First-principles data

Q: What does TASK on r2SCAN geometries give for wurtzite CdSe (P63mc) with an In-for-Cd substitution level of 2.78%, 4.9×10²⁰ per cm³ (neutral dopants in a periodic supercell, lattice constants fixed at the undoped r2SCAN+rVV10 values, without SOC) (remark: the same calculation in HSE06 missed its lab check)?
A: The rise of the absorption edge (undoped host with as many electrons in rigid bands) is 1.101 eV, the optical effective mass (undoped host with as many electrons in rigid bands) is 0.341 m_e and the unscreened plasma energy (undoped host with as many electrons in rigid bands) is 1.41 eV.

Q: What does LAK on r2SCAN+rVV10 geometries give for γ-InSe (R3m) with As on 3.12% of the Se sites (5.3×10²⁰ cm⁻³) (bulk layered crystal, periodic array of neutral dopants, site beside 3 In (in its layer's lower half, along z), at the undoped r2SCAN+rVV10 lattice, site symmetry 3m, no spin-orbit coupling) (remark: the same calculation in HSE06 missed its lab check; another form is close in energy, and other methods may prefer it)?
A: The rise of the absorption edge is 0.464 eV.

Q: What does r2SCAN give for orthorhombic Pmc2₁ MgZnO2 with Ce at 2.6×10²¹ cm⁻³ on 12.5% of Zn sites (ordered alloy, periodically repeated neutral dopants, lattice constants fixed at the undoped r2SCAN values, no SOC) (remark: the same calculation in HSE06 missed its lab check; dopant states pin the Fermi level, so the carrier count is an estimate)?
A: The rise of the absorption edge (undoped host with as many electrons in rigid bands) is 1.377 eV, the optical effective mass (undoped host with as many electrons in rigid bands) is 0.557 m_e and the unscreened plasma energy (undoped host with as many electrons in rigid bands) is 2.22 eV.

Q: What does HSE06 on r2SCAN geometries give for heavily doped ZnSe (F-43m) with 3.12% substitution of Se by Cl ([Cl] = 6.9×10²⁰ cm⁻³) (periodic charge-neutral doping, pristine r2SCAN lattice constants, SOC not included) (remark: this method missed its lab check)?
A: The rise of the absorption edge (undoped host with as many electrons in rigid bands) is 1.325 eV, the optical effective mass (undoped host with as many electrons in rigid bands) is 0.370 m_e and the unscreened plasma energy (undoped host with as many electrons in rigid bands) is 1.60 eV.

Q: What does LAK on r2SCAN geometries give for heavily doped GaAs (F-43m) with 3.12% substitution of Ga by Mn ([Mn] = 6.9×10²⁰ cm⁻³) (ordered neutral dopants, r2SCAN lattice parameters of the pristine host, site symmetry -43m, spin-orbit coupling neglected) (remark: the same calculation in HSE06 missed its lab check; the Fermi level is uncertain)?
A: The rise of the absorption edge is 0.125 eV.

Q: What does TASK on r2SCAN geometries give for ZnSe (F-43m) with As on 6.25% of the Se sites (1.4×10²¹ cm⁻³) (periodic array of neutral dopants, at the undoped r2SCAN lattice, no spin-orbit coupling) (remark: the same calculation in HSE06 missed its lab check)?
A: The rise of the absorption edge is 0.183 eV.